Simulation summary

| compound | symmetry | case | method | remark | result |
|---|---|---|---|---|---|
| rutile tin dioxide | - | +3% axial strain along [001] at fixed cross-section | MACE-MPA-0 (machine-learned potential) | - | energy relative to the unstrained cell 11.82 meV/atom; uniaxial stress, positive in tension 9.804 GPa |
| Ta₂WNbS₃Te₃Se₂ | No. 156 | under biaxial strain of -1% in the (0001) plane | DFT-r2SCAN | doubtful: it includes the strain energy of another functional's geometry | energy relative to the unstrained cell -0.583 meV/atom |
| rock-salt niobium monocarbide | No. 225 | ε_biax = +2.4% in the (001) plane, all other strains zero | MEAM (force field) | - | energy relative to the unstrained cell 30.66 meV/atom; mean in-plane stress, positive in tension 16.14 GPa |
| ordered Mg₀.₂₅Cd₀.₇₅S | No. 160 | +2.4% axial strain along [0001] at fixed cross-section | MACE-MPA-0 (machine-learned potential) | - | energy relative to the unstrained cell 3.829 meV/atom; uniaxial stress, positive in tension 1.997 GPa |
| CrVTi₄C₄ | No. 12 | ε_biax = -3.6% in the (001) plane, all other strains zero | GFN1-xTB (tight binding) | - | energy relative to the unstrained cell 43.44 meV/atom; mean in-plane stress, positive in tension -20.92 GPa |
| WNbS₄ | - | two-dimensional (2D) nanosheet, ε_biax = +1.6% in plane | MACE-MPA-0 (machine-learned potential) | - | energy relative to the unstrained cell 6.565 meV/atom; mean in-plane stress, positive in tension 2.049 N/m |
| aluminium fluoride | No. 221 | ε_biax = +2% in the (001) plane, all other strains zero | DFT-r2SCAN | - | energy relative to the unstrained cell 9.005 meV/atom; mean in-plane stress, positive in tension 6.737 GPa |
| tungsten disulfide | - | two-dimensional (2D) nanosheet, ε_biax = -1% in plane | CHGNet 0.3.0 (machine-learned potential) | - | energy relative to the unstrained cell 1.769 meV/atom; mean in-plane stress, positive in tension -0.900 N/m |